Task: estimate the LAK on r2SCAN geometries result for a Zn atom (bonded to 3 O and 1 H; to 4 O without the defect; 1.72 Å from the defect) at an O vacancy holding two H (charge +2; as one H on metal and a hydroxyl; the missing O was bonded to 1 Ga and 3 Zn; nearest metals Zn at 1.8 Å, Zn at 1.9 Å, Zn at 2.7 Å, Ga at 3.1 Å and In at 3.4 Å) in amorphous InGaZnO4 (remark: such values missed their lab check; a learned potential made the glass).
Answer: quadrupole coupling C_Q of ⁶⁷Zn -16.0 MHz